First-principles data

Q: What does PBEsol give for beta-Fe2PO5 [I41/amd] (+2% biaxial strain in the (001) plane, other dimensions held)?
A: The net spin moment is 0.00 Bohr magnetons per atom.

Q: What does r2SCAN+rVV10 give for LaYCu2Sb4 [P4mm] (remark: doubtful: it includes the strain energy of another functional's geometry)?
A: The ΔE_f is -0.78 eV per atom.

Task: estimate the PBEsol result for CoNi2Si6 [Immm] (-0.5% biaxial strain in the (001) plane).
Answer: density of states within about 0.2 eV of the Fermi energy 0.143 states/eV per atom, energy relative to the unstrained structure 0.697 meV atom⁻¹ and avg. in-plane stress (+ = tension) -1.697 GPa

Q: What does PBEsol give for In1 Pb1 [C2/m]?
A: The average In-site bond length (11 nearest neighbors) is 3.371 Å.

Task: estimate the LDA result for Hf1 N4 Ta1 W2 [Pmm2] (Pmm2 ordered phase, 44% dissimilar pairs).
Answer: density of states within about 0.4 eV of the Fermi energy 0.270 states/eV per atom

Q: What does vdW-DF-C09 give for B2 Fe1 Ni1 [I-4m2] ((100)-plane biaxial strain: +3.6%)?
A: The density of states within about 0.2 eV of the Fermi energy is 0.635 states/eV per atom, the spin polarization near E_F is -27.09 % and the maximum local spin moment is 1.394 μ_B.

Q: What does PBEsol+U give for CdZnW2O8 [P2] (+0.8% biaxial strain in the (100) plane)?
A: The energy relative to the unstrained structure is 0.882 meV atom⁻¹ and the avg. in-plane stress (+ = tension) is 1.694 GPa.

Q: What does PBEsol give for O4 Ti1 V1 [P-42₁m] (+3% [110] uniaxial strain)?
A: The volume per atom is 10.2 Å³ per atom.

Task: estimate the HSE06@PBE result for O6 Si2 Sn1 Zn1 [C2/c].
Answer: computed energy band gap 4.23 eV

Task: estimate the SevenNet-l3i5 (machine-learned potential) result for Cd4STe3 [Pmm2].
Answer: lowest optical phonon frequency at Γ (imaginary shown as negative) 29.27 1/cm

Q: What does PBE give for Ge1 O4 Ti1 [Cmmm]?
A: The S-wave velocity of the polycrystalline material is 4.878 km/s and the θ_D from elastic constants is 743.1 K.

Q: What does r²SCAN give for O6 Sn1 Sr2 Zr1 [I4/m]?
A: The average electron effective mass is 0.53 mₑ.

Q: What does PBEsol give for Al2 Ga1 N4 Y1 [I4/mmm] (remark: doubtful: it includes the strain energy of another functional's geometry)?
A: The ΔE_f is -0.90 eV per atom.

Q: What does PBEsol give for Au1 In4 Ni7 [P-6m2] (under 12 GPa)?
A: The volume per atom is 13.3 Å³ per atom.

Task: estimate the MACE-MPA-0 (machine-learned potential) result for Ni1 Pd1 Pt2 Si4 [Pm] (under 8 GPa).
Answer: volume per atom 13.8 Å³ per atom

As measured, unstrained TiN (Fm-3m) has a bulk modulus of 292 GPa.
Q: What does r²SCAN give for TiN (titanium nitride) [Fm-3m] (with the lattice vectors of ScN)?
A: The incompressibility is 122 GPa.

Task: estimate the PET-MAD-S 1.6 (machine-learned potential) result for Si4 Ta1 Ti3 [Pmmm].
Answer: volume per atom 14.8 Å³ per atom

Task: estimate the r²SCAN result for Ti3Nb3Al2C4 [P-3m1].
Answer: density of states within about 0.4 eV of the Fermi energy 0.296 states/eV per atom

Task: estimate the HSE06@PBE result for K1 S2 Y1 [R-3m] (+3% [1-100] uniaxial strain).
Answer: computed E_g^dir 4.162 eV

Q: What does PBE give for Nb1 Re1 Si4 [C2/m] ((001)-plane biaxial strain: +2.4%)?
A: The lattice parameter along the a axis is 8.765 Å, the b is 3.307 Å, the cell parameter along the c axis is 6.458 Å, the ρ is 7.542 g/cm3, the ⟨d_NN⟩ is 2.648 Å and the distance from niobium to the closest atom in its first coordination shell is 2.653 Å.

Task: estimate the r²SCAN result for HfZr3S8 [P-4m2] (remark: doubtful).
Answer: harmonic mean of the directional hole effective masses 0.585 mₑ

Q: What does rev-vdW-DF2 give for Al1 As2 B4 N3 [Cm]?
A: The ΔE_f is -0.33 eV per atom.

Q: What does HSE06 give for Pr2O3 [P-3m1] (+1% uniaxial strain along [0001], other dimensions held)?
A: The net spin moment is 0.80 Bohr magnetons per atom.

Task: estimate the GFN1-xTB (tight binding) result for Al1 As3 Ga2 [P3m1] ((0001)-plane biaxial strain: +3%).
Answer: energy relative to the unstrained structure 14.06 meV atom⁻¹ and avg. in-plane stress (+ = tension) 3.163 GPa